DFT results

formula, space group, system, theory, remark, γ_surf [J m-2]
(121) Mg3Nb2O8 surface, No. 88, -, r2SCAN, -, 0.94
(40-1) bismuth tungstate surface, No. 12, -, r2SCAN, -, 0.62
(132) Ti6CrCo5 surface, No. 65, -, r2SCAN, -, 2.26
(116) KBaCu2Te4 surface, No. 107, -, PBEsol, -, 0.35
(001) orthorhombic dicalcium silicide surface, No. 62, -, r²SCAN+rVV10, -, 0.84
(100) Na3BP2 surface, No. 14, -, r2SCAN, perhaps lowered by a distortion, 0.40
(10-10) Hf2CuGa3 surface, No. 156, -, r2SCAN, -, 1.63
Hf3Mn2Ga6, Pmmn, (010) surface, r2SCAN, -, 1.61